First-principles data

| compound | symmetry | theory | remark | formation energy per atom [eV per atom] | measured |
|---|---|---|---|---|---|
| Hf3Si3N8 | P-6 | MACE-MPA-0+D3(BJ) (machine-learned potential) | - | -1.31 | - |
| Heusler TmAu2In | Fm-3m | DFT (PBEsol) | - | -0.66 | - |
| CoRu2 | Fm-3m | optB86b-vdW | doubtful: it includes the strain energy of another functional's geometry | 0.75 | - |
| TiCrP | P-62m | DFT (PBE) | doubtful: it includes the strain energy of another functional's geometry | -0.94 | - |
| Ge3Si5 | Amm2 | MACE-MPA-0 (machine-learned potential) | - | 0.01 | - |
| CsBa2PBr2 | P-6m2 | LAK | - | -1.88 | - |
| W2MoGe2Si4 | Cm | DFT (PBEsol) | - | -0.36 | - |
| SiSe2 | I-42d | PBE+D3(BJ) | - | -0.40 | SiSe2 (phase not stated): formation enthalpy -177.6 kJ/mol (single crystal, 298.15 K, fluorine combustion calorimetry) |
| BaAu5 | P6/mmm | r2SCAN+D3(BJ) | - | -0.47 | - |
| LuAuSn | F-43m | optB88-vdW | - | -0.74 | - |
| SnSiO4 | P2 | PBE+D3 | - | -1.92 | - |
| SiGeN2O | P2_1 | SevenNet-l3i5 (machine-learned potential) | - | -1.11 | - |
| Ag2Cu2Al | Immm | DFT-LDA | doubtful: it includes the strain energy of another functional's geometry | -0.01 | - |
| Y3ScO6 | R-3 | TPSS | doubtful: it includes the strain energy of another functional's geometry | -3.67 | - |
| Sr2WReO6 | Fm-3m | rSCAN | doubtful: it includes the strain energy of another functional's geometry | -2.45 | - |
| KCrP2S7 | C2 | r2SCAN meta-GGA | doubtful: it includes the strain energy of another functional's geometry | -0.74 | - |
| Li2NbSbO6 | R3 | PW91 | doubtful: it includes the strain energy of another functional's geometry | -2.11 | - |
| Be3In | P-6m2 | r2SCAN meta-GGA | - | 0.70 | - |
| Cs2LiPb3I9 | P-3m1 | revPBE | doubtful: it includes the strain energy of another functional's geometry | -0.92 | - |
| TiSiCSn | Pmm2 | DFT (PBE) | - | 0.42 | - |
| Cs4BiSbCl12 | P-3m1 | MACE-MPA-0 (machine-learned potential) | - | -1.54 | - |
| CoSi | P6_3/mmc | DFT (PBEsol) | - | -0.46 | CoSi (FeSi type, P213): formation enthalpy -24 kcal/mol |
| Ca3PCl3 | Pm-3m | DFT (PBEsol) | - | -2.08 | - |
| MgSn2O5 | Cmcm | SCAN | doubtful: it includes the strain energy of another functional's geometry | -2.17 | - |
| La2Ti2O5Te | P4/mmm | DFT (PBEsol) | - | -2.65 | - |
| BiSbTe3 | Cm | r2SCAN meta-GGA | doubtful: it includes the strain energy of another functional's geometry | -0.11 | - |
| PtNi6Al | P4/mmm | PET-OMat-S (machine-learned potential) | - | -0.24 | - |
| Sc2InAl3Cd3O12 | Cm | r2SCAN meta-GGA | - | -2.62 | - |
| Y2Sc5InN8 | P4/mmm | DFT (PBEsol) | - | -1.66 | - |
| Ga3Al2SbAs4 | R3m | DFT (PBE) | - | -0.34 | - |
| SnGeSi14 | P-42m | r2SCAN meta-GGA | doubtful: it includes the strain energy of another functional's geometry | 0.04 | - |
| SnZnSSe | P4/mmm | DFT-LDA | - | -0.42 | - |